Q: What does WC give for the (100) surface plane of Ba$_2$MgF$_6$ (space group I4/mmm) (8.0 Å thick film)?
A: The E$_{vac}$ − E$_{VBM}$ is 7.04 eV.

Q: What does rSCAN give for a sheet of BiSbSTe2 (space group Cm) (1 layer) (remark: doubtful)?
A: The E$_{vac}$ − E$_{VBM}$ is 5.30 eV.

Q: What does PBEsol give for the (110) surface of Cd2Mn3O8 (space group C2/m) (15.1 Å film) (remark: not the ground state)?
A: The E$_{vac}$ − E$_{VBM}$ is 5.31 eV.

Task: estimate the HSE06+D3 result for a freestanding sheet of HBiSe$_2$O$_6$ (space group Cc) (1 monolayer) (remark: doubtful).
Answer: E$_{vac}$ − E$_{VBM}$ 6.99 eV

Task: estimate the r2SCAN result for the (010) surface plane of Ag$_2$GeS$_3$ (space group Imm2) (11.6 Å thick film).
Answer: E$_{vac}$ − E$_{VBM}$ 5.35 eV

Q: What does PBEsol give for the (11-20) surface of Hg2ZnSe3 (space group P3m1) (4.2 Å film)?
A: The E$_{vac}$ − E$_{VBM}$ is 5.50 eV.

Q: What does OFR2 give for the (010) surface plane of Sr$_2$GeO$_4$ (space group Fddd) (13.0 Å thick film)?
A: The E$_{vac}$ − E$_{VBM}$ is 5.09 eV.

Task: estimate the rVV10 result for a Zn3SSeTe(100) slab (space group Imm2, #44) (6.1 Å slab).
Answer: E$_{vac}$ − E$_{VBM}$ 5.32 eV

Task: estimate the r2SCAN result for the (100) surface plane of LaCoN$_3$ (space group P-1) (16.2 Å thick film).
Answer: E$_{vac}$ − E$_{VBM}$ 2.84 eV

Q: What does HSE06 give for the (010) surface plane of ordered In$_{0.5}$Ga$_{0.5}$As (space group Pmc2$_1$) (7.2 Å thick film)?
A: The E$_{vac}$ − E$_{VBM}$ is 5.24 eV.

Q: What does vdW-DF3-opt2 give for the (110) surface of SrPbSe2 (space group P4/mmm) (15.4 Å film)?
A: The E$_{vac}$ − E$_{VBM}$ is 4.54 eV.

Task: estimate the vdW-DF-cx result for the (100) surface plane of ordered Cd$_{0.5}$Zn$_{0.5}$O (space group Pna2$_1$) (5.9 Å thick film).
Answer: E$_{vac}$ − E$_{VBM}$ 5.59 eV